AgBi2RhO6 (R3), at 300 K by DFT (r2SCAN) → a-axis lattice thermal conductivity 1.3 W/(m·K), lattice thermal conductivity κ$_{l}$ in the b direction 1.3 W/(m·K), κ$_{lat}$ (c axis) 1.1 W/(m·K)
Sc$_{2}$C (No. 164), at 300 K by DFT (r2SCAN) (remark: metallic, and in good metals electrons carry most of the heat; the lattice part leaves out scattering by electrons, so may be too high) → phononic part of the thermal conductivity 28 W/(m·K), k$_{L}$ (no isotope scattering) 28 W/(m·K), lattice thermal conductivity κ$_{L}$ for 100 nm grains 16 W/(m·K), lattice thermal diffusivity α$_{L}$ 15 mm²/s, constant-volume heat capacity 1.90 MJ/(m³ K), anharmonic phonon linewidth as a percentage of phonon frequency (weighted by heat capacity) 1.0
CaMg$_{14}$NiO$_{16}$ (No. 47), at 300 K by r2SCAN+U → phononic part of the thermal conductivity 23 W/(m·K), k$_{L}$ (no isotope scattering) 24 W/(m·K), lattice thermal conductivity κ$_{L}$ for 100 nm grains 10 W/(m·K), lattice thermal diffusivity α$_{L}$ 7.1 mm²/s, constant-volume heat capacity 3.25 MJ/(m³ K), anharmonic phonon linewidth as a percentage of phonon frequency (weighted by heat capacity) 1.0
AgCu2PS4 (I-42m), at 300 K by DFT (r2SCAN) → a-axis lattice thermal conductivity 1.1 W/(m·K), lattice thermal conductivity κ$_{l}$ in the b direction 1.1 W/(m·K), κ$_{lat}$ (c axis) 0.92 W/(m·K)
InSbSe (No. 6), at 300 K by r2SCAN+rVV10 → phononic part of the thermal conductivity 3.3 W/(m·K), k$_{L}$ (no isotope scattering) 3.3 W/(m·K), lattice thermal conductivity κ$_{L}$ for 100 nm grains 2.1 W/(m·K), lattice thermal diffusivity α$_{L}$ 2.7 mm²/s, constant-volume heat capacity 1.20 MJ/(m³ K), anharmonic phonon linewidth as a percentage of phonon frequency (weighted by heat capacity) 0.94
SrMnN$_{2}$ (No. 14), at 600 K by DFT (r2SCAN) → phononic part of the thermal conductivity 1.4 W/(m·K), k$_{L}$ (no isotope scattering) 1.4 W/(m·K), lattice thermal conductivity κ$_{L}$ for 100 nm grains 1.3 W/(m·K), lattice thermal diffusivity α$_{L}$ 0.54 mm²/s, constant-volume heat capacity 2.69 MJ/(m³ K), anharmonic phonon linewidth as a percentage of phonon frequency (weighted by heat capacity) 7.0
BiInTeO$_{6}$ (No. 163), at 300 K by DFT (r2SCAN) → a-axis lattice thermal conductivity 4.4 W/(m·K), lattice thermal conductivity κ$_{l}$ in the b direction 4.4 W/(m·K), κ$_{lat}$ (c axis) 3.7 W/(m·K)
pyrite-type PtP$_{2}$, at 600 K by DFT (r2SCAN) → phononic part of the thermal conductivity 29 W/(m·K), k$_{L}$ (no isotope scattering) 29 W/(m·K), lattice thermal conductivity κ$_{L}$ for 100 nm grains 14 W/(m·K), lattice thermal diffusivity α$_{L}$ 11 mm²/s, constant-volume heat capacity 2.52 MJ/(m³ K), anharmonic phonon linewidth as a percentage of phonon frequency (weighted by heat capacity) 0.35
L10 MnPd (P4/mmm), at 600 K by DFT (r2SCAN) (remark: metallic, and in good metals electrons carry most of the heat; by PBEsol, their part is 61 W/(m K) at 300 K; the lattice part leaves out scattering by electrons, so may be too high) → phononic part of the thermal conductivity 5.8 W/(m·K), k$_{L}$ (no isotope scattering) 5.9 W/(m·K), lattice thermal conductivity κ$_{L}$ for 100 nm grains 5.0 W/(m·K), lattice thermal diffusivity α$_{L}$ 2.1 mm²/s, constant-volume heat capacity 2.78 MJ/(m³ K), anharmonic phonon linewidth as a percentage of phonon frequency (weighted by heat capacity) 1.9
half-Heusler HfCoAs, at 600 K by DFT (r2SCAN) → phononic part of the thermal conductivity 9.4 W/(m·K), k$_{L}$ (no isotope scattering) 9.4 W/(m·K), lattice thermal conductivity κ$_{L}$ for 100 nm grains 6.3 W/(m·K), lattice thermal diffusivity α$_{L}$ 3.7 mm²/s, constant-volume heat capacity 2.54 MJ/(m³ K), anharmonic phonon linewidth as a percentage of phonon frequency (weighted by heat capacity) 1.1
Mg$_{30}$NiFeO$_{32}$ (No. 123), at 300 K by r2SCAN+U → a-axis lattice thermal conductivity 29 W/(m·K), lattice thermal conductivity κ$_{l}$ in the b direction 29 W/(m·K), κ$_{lat}$ (c axis) 32 W/(m·K)
PdS2 (C2/m), at 300 K by r2SCAN+rVV10 → phononic part of the thermal conductivity 17 W/(m·K), k$_{L}$ (no isotope scattering) 17 W/(m·K), lattice thermal conductivity κ$_{L}$ for 100 nm grains 11 W/(m·K), lattice thermal diffusivity α$_{L}$ 8.6 mm²/s, constant-volume heat capacity 1.95 MJ/(m³ K), anharmonic phonon linewidth as a percentage of phonon frequency (weighted by heat capacity) 0.81
LiMnO(AsO$_{4}$) (No. 2), at 600 K by r2SCAN+U → phononic part of the thermal conductivity 3.5 W/(m·K), k$_{L}$ (no isotope scattering) 3.5 W/(m·K), lattice thermal conductivity κ$_{L}$ for 100 nm grains 3.1 W/(m·K), lattice thermal diffusivity α$_{L}$ 0.97 mm²/s, constant-volume heat capacity 3.61 MJ/(m³ K), anharmonic phonon linewidth as a percentage of phonon frequency (weighted by heat capacity) 6.5
Sr$_{3}$In$_{2}$P$_{4}$ (No. 58), at 300 K by r2SCAN+rVV10 → phononic part of the thermal conductivity 3.0 W/(m·K), k$_{L}$ (no isotope scattering) 3.0 W/(m·K), lattice thermal conductivity κ$_{L}$ for 100 nm grains 2.0 W/(m·K), lattice thermal diffusivity α$_{L}$ 2.1 mm²/s, constant-volume heat capacity 1.46 MJ/(m³ K), anharmonic phonon linewidth as a percentage of phonon frequency (weighted by heat capacity) 1.6
tetragonal double perovskite Ba$_{2}$HoTaO$_{6}$, at 300 K by DFT (r2SCAN) → phononic part of the thermal conductivity 2.4 W/(m·K), k$_{L}$ (no isotope scattering) 2.4 W/(m·K), lattice thermal conductivity κ$_{L}$ for 100 nm grains 2.3 W/(m·K), lattice thermal diffusivity α$_{L}$ 1.0 mm²/s, constant-volume heat capacity 2.31 MJ/(m³ K), anharmonic phonon linewidth as a percentage of phonon frequency (weighted by heat capacity) 4.7
8H-SiC (No. 186), at 600 K by DFT (r2SCAN) → a-axis lattice thermal conductivity 150 W/(m·K), lattice thermal conductivity κ$_{l}$ in the b direction 150 W/(m·K), κ$_{lat}$ (c axis) 99 W/(m·K)
In$_{2}$AlMoO$_{6}$ (No. 146), at 300 K by r2SCAN+U → phononic part of the thermal conductivity 12 W/(m·K), k$_{L}$ (no isotope scattering) 12 W/(m·K), lattice thermal conductivity κ$_{L}$ for 100 nm grains 5.9 W/(m·K), lattice thermal diffusivity α$_{L}$ 4.3 mm²/s, constant-volume heat capacity 2.76 MJ/(m³ K), anharmonic phonon linewidth as a percentage of phonon frequency (weighted by heat capacity) 1.5
ordered Sn$_{0.25}$Ge$_{0.75}$O$_{2}$ (No. 71), at 600 K by DFT (r2SCAN) → phononic part of the thermal conductivity 10 W/(m·K), k$_{L}$ (no isotope scattering) 10 W/(m·K), lattice thermal conductivity κ$_{L}$ for 100 nm grains 7.7 W/(m·K), lattice thermal diffusivity α$_{L}$ 2.8 mm²/s, constant-volume heat capacity 3.73 MJ/(m³ K), anharmonic phonon linewidth as a percentage of phonon frequency (weighted by heat capacity) 2.6
Ca$_{4}$CeN$_{4}$ (No. 12), at 300 K by DFT (r2SCAN) → phononic part of the thermal conductivity 4.4 W/(m·K), k$_{L}$ (no isotope scattering) 4.4 W/(m·K), lattice thermal conductivity κ$_{L}$ for 100 nm grains 3.1 W/(m·K), lattice thermal diffusivity α$_{L}$ 2.2 mm²/s, constant-volume heat capacity 2.01 MJ/(m³ K), anharmonic phonon linewidth as a percentage of phonon frequency (weighted by heat capacity) 3.1
chalcopyrite CuInS$_{2}$ (No. 122), at 300 K by DFT (r2SCAN) → a-axis lattice thermal conductivity 8.9 W/(m·K), lattice thermal conductivity κ$_{l}$ in the b direction 8.9 W/(m·K), κ$_{lat}$ (c axis) 9.6 W/(m·K); vs measured: thermal conductivity = 0.037 W/(cm K) (chalcopyrite)
BaSrFe$_{4}$O$_{8}$ (No. 162), at 300 K by r2SCAN+U → a-axis lattice thermal conductivity 1.5 W/(m·K), lattice thermal conductivity κ$_{l}$ in the b direction 1.5 W/(m·K), κ$_{lat}$ (c axis) 1.2 W/(m·K)
Zr$_{3}$O$_{3}$N$_{2}$ (No. 8), at 600 K by DFT (r2SCAN) → a-axis lattice thermal conductivity 5.1 W/(m·K), lattice thermal conductivity κ$_{l}$ in the b direction 7.0 W/(m·K), κ$_{lat}$ (c axis) 7.4 W/(m·K)
BaTb$_{2}$S$_{4}$ (No. 62), at 600 K by r2SCAN+rVV10 → a-axis lattice thermal conductivity 1.3 W/(m·K), lattice thermal conductivity κ$_{l}$ in the b direction 2.6 W/(m·K), κ$_{lat}$ (c axis) 1.4 W/(m·K)
WTe$_{2}$ (No. 31), at 600 K by r2SCAN+rVV10 → a-axis lattice thermal conductivity 5.7 W/(m·K), lattice thermal conductivity κ$_{l}$ in the b direction 7.3 W/(m·K), κ$_{lat}$ (c axis) 0.61 W/(m·K)